* HfCu2BaS4 [I222, no. 23], -1.2% strain applied along the [100] axis: r2SCAN volume 24.0 Å3/atom
* Heusler AlNi2Mn: HSE06 (remark: doubtful) volume 12.5 Å3/atom
* RbClF [I4/mmm, no. 139]: PBEsol volume 24.3 Å3/atom
* Ag2SrS2 [P-3m1, no. 164]: rSCAN volume 22.3 Å3/atom
* Ge6SiO8 [F-43m, no. 216]: HSE06 volume 16.2 Å3/atom
* Pb2Co2ScCa [P-3m1, no. 164]: r2SCAN+rVV10 volume 20.6 Å3/atom
* GaAgCl3Br [P1, no. 1]: PBEsol volume 29.5 Å3/atom
* Ga2RbKTe4 [I422, no. 97]: HSE06 volume 34.1 Å3/atom